Computed values

Crystal & Symmetry & Case & Functional & Remark & Result \\
\hline
Al2SeSTe & Cc & - & PBEsol & - & G$_{Hill}$ 18.39 GPa; polycrystalline Young's modulus (Hill) 44.69 GPa; ν$_{VRH}$ 0.215; longitudinal wave velocity of the polycrystalline aggregate 3.706 km/s; polycrystalline transverse sound velocity 2.233 km/s \\
Ag$_{4}$SiGeO$_{6}$ & Cm & - & r2SCAN & - & softest optical mode frequency at q = 0 (negative if unstable) -28.03 1/cm \\
Ag$_{5}$SnSb & P4/mmm & - & r2SCAN & - & atomic volume 20.8 Å^3/atom \\
BaBiO2I & I4mm & +2.25% shear strain between [100] and [001] & r2SCAN & - & softest optical mode frequency at q = 0 (negative if unstable) 52.80 1/cm; mean high-frequency relative permittivity 5.093; orientationally averaged refractive index in the long-wavelength limit 2.257 \\
MgPbSn$_{2}$Te$_{4}$ & P2/m & ε$_{biax}$ = +3% in the (001) plane & PET-MAD-S 1.6 (machine-learned potential) & - & softest optical mode frequency at q = 0 (negative if unstable) -28.50 1/cm \\
PtCuGa & P6$_{3}$/mmc & - & PBEsol & - & atomic volume 13.5 Å^3/atom \\
MgSc$_{3}$Co$_{2}$ & P4/mmm & - & r2SCAN & doubtful: two programs disagree under PBEsol & magnetization M 0.18 μB per atom \\
SrNiZnGa & R3m & on the lattice of SrAgZnGa & PBEsol & - & near-Fermi-level density of states (DOS, window half-width ≈ 0.2 eV) 0.595 states/eV per atom; mean carrier speed at the Fermi energy 4.655 10⁵ m/s \\
ScTiS & P4/nmm & - & SOGGA11 & - & near-Fermi-level density of states (DOS, window half-width ≈ 0.2 eV) 1.129 states/eV per atom; max. atomic spin moment m$_{s}$ 0.000 μ_B \\
Ba$_{2}$CN$_{2}$Br$_{2}$ & C2/m & - & r²SCAN+D4 & - & calculated minimum direct band gap 4.492 eV \\
RbK2OCl & P4/mbm & - & SevenNet-l3i5 (machine-learned potential) & - & bulk elastic modulus 17 GPa \\
Fe$_{2}$CrCSn & P4/mmm & +3% axial strain in the [001] direction & mBEEF & - & near-Fermi-level density of states (DOS, window half-width ≈ 0.2 eV) 0.665 states/eV per atom; spin polarisation near the Fermi level -12.49 %; max. atomic spin moment m$_{s}$ 2.806 μ_B; ΔE vs. the undeformed cell 7.106 meV per atom; σ (uniaxial, tension positive) 5.595 GPa \\
VPtSi & P6$_{3}$/mmc & - & HSE06 & - & magnetization M 0.85 μB per atom \\
Cd$_{4}$SSe$_{3}$ & Pmn2$_{1}$ & - & SevenNet-l3i5 (machine-learned potential) & - & ΔH$_{f}$ -0.63 eV/atom \\
FrCsBaSrF$_{6}$ & F$\bar{4}$3m & - & r2SCAN & - & ρ 4.852 g cm⁻³; mean nearest-neighbor separation 2.617 Å; a-axis length 9.835 Å; avg. distance from Fr to its 12 NNs 3.478 Å; avg. distance from Cs to its 12 NNs 3.478 Å \\
ReInAl$_{2}$ & I4/mmm & - & r²SCAN-L & - & near-Fermi-level density of states (DOS, window half-width ≈ 0.2 eV) 0.432 states/eV per atom; mean carrier speed at the Fermi energy 3.860 10⁵ m/s \\